| compound | symmetry | system | functional | remark | result | measured |
|---|---|---|---|---|---|---|
| 3R-CaSi2 | R-3m | +2.4% biaxial strain in the (0001) plane, other dimensions held | PBE | - | average DOS within approximately ±0.2 eV of the Fermi level 0.237 states/eV per atom; average v$_{F}$ 4.125 10⁵ m/s; elastic strain energy 12.66 meV/atom; average in-plane stress (tensile positive) 3.557 GPa | - |
| PdNiGe | P4/nmm | - | SevenNet-0 (machine-learned potential) | - | heat of formation -0.48 eV per atom | - |
| palladium (Pd) | Fm$\bar{3}$m | - | PBEsol | - | B$_{0}$ 217 GPa | bulk modulus 180 GPa (fcc) |
| ordered Ge$_{0.5}$Si$_{0.5}$O$_{2}$ | F$\bar{4}$3m | - | PBE0@PBE | - | calculated E$_{gap}$ 6.98 eV | - |
| TlAg$_{2}$PS$_{4}$ | I$\bar{4}$2m | - | PET-OMat-S (machine-learned potential) | - | min. optical phonon freq. at Γ (imag. as negative) 16.12 1/cm | - |
| delafossite CuYO$_{2}$ | R$\bar{3}$m | - | PET-MAD-S 1.6 (machine-learned potential) | - | cell volume per atom 15.3 Å³ per atom | - |
| ordered Na$_{0.5}$Li$_{0.5}$Ta$_{0.5}$Nb$_{0.5}$O$_{3}$ | R3 | +3.6% uniaxial strain along [0001], other dimensions held | HSE06@PBE | - | calculated direct gap E$_{g}$,dir 6.236 eV | - |
| Sc$_{2}$BiO$_{4}$Br | P4/mmm | - | MACE-MPA-0 (machine-learned potential) | - | cell volume per atom 18.6 Å³ per atom | - |
| YTaBr$_{7}$Cl | P1 | - | PBE+D3(BJ) | - | heat of formation -1.54 eV per atom | - |
| rocksalt silver chloride | Fm$\bar{3}$m | +1.5% uniaxial strain along [001] | r2SCAN+D4 | - | elastic strain energy 0.652 meV/atom; uniaxial normal stress (compression negative) 0.658 GPa | - |
| K$_{2}$Hg$_{2}$BiSb | P$\bar{6}$m2 | - | PBEsol | - | mass per unit volume 6.379 g/cm^3; mean nearest-neighbor separation 3.131 angstrom; lattice constant a 4.881 angstrom; c lattice constant 10.22 angstrom; ⟨d⟩ from the Bi site to its 3 NNs 2.818 angstrom | - |
| fcc niobium | - | - | SCAN | - | average DOS within approximately ±0.2 eV of the Fermi level 1.414 states/eV per atom; average v$_{F}$ 5.239 10⁵ m/s | - |
| orthorhombic antiperovskite Ca$_{3}$NAs | - | - | PW91 | doubtful: it includes the strain energy of another functional's geometry | heat of formation -1.30 eV per atom | - |
| HfSSe | P2/m | +1% uniaxial strain along [001] | GW (G0W0 from LDA) | - | calculated direct gap E$_{g}$,dir 1.163 eV | - |
| Si4C3Ge | Cm | -1.5% uniaxial strain along [100] | PBEsol | - | average DOS within approximately ±0.2 eV of the Fermi level 0.146 states/eV per atom; elastic strain energy 2.603 meV/atom; uniaxial normal stress (compression negative) -4.346 GPa | - |
| Ge$_{2}$BiSb$_{3}$Te$_{8}$ | Cm | -1.6% uniaxial strain along [100] | MACE-MPA-0 (machine-learned potential) | - | elastic strain energy 0.908 meV/atom; uniaxial normal stress (compression negative) -0.542 GPa | - |
| La3MnO6 | Cmc21 | - | PBE+U | - | total magnetic moment per atom 0.40 μB per atom | - |
| GeZrO$_{4}$ | P$\bar{4}$m2 | - | SevenNet-l3i5 (machine-learned potential) | - | min. optical phonon freq. at Γ (imag. as negative) -86.57 1/cm | - |
| GeSi7 | R3 | +1.6% biaxial strain in the (0001) plane | PET-OMat-S (machine-learned potential) | - | elastic strain energy 4.769 meV/atom; average in-plane stress (tensile positive) 2.479 GPa | - |
| PbSiGe$_{2}$ | P3m1 | - | PBEsol | - | mass per unit volume 6.063 g/cm^3; mean nearest-neighbor separation 2.495 angstrom; lattice constant a 4.172 angstrom; c lattice constant 6.916 angstrom; ⟨d⟩ from the Pb site to its 4 NNs 2.638 angstrom | - |
| Ru2PtAg | P3m1 | +1.5% biaxial strain in the (0001) plane | PBEsol | - | average DOS within approximately ±0.4 eV of the Fermi level 0.709 states/eV per atom; average in-plane stress (tensile positive) 7.248 GPa | - |
| ordered Mg$_{0.25}$Cd$_{0.375}$Hg$_{0.375}$Te | P222 | - | PBE | - | hole effective mass (harmonic mean over directions) 0.114 m_e | - |
| Sr3Fe2O6 | I4/mmm | - | LDA | - | calculated E$_{gap}$ 0.00 eV | - |
| ZrRuNiSi2 | I-4m2 | - | PBEsol | - | calculated E$_{gap}$ 0.00 eV | - |